cubic TaWMoRu [F-43m, #216] by GGA-PBE => calculated band-gap energy 0.0 eV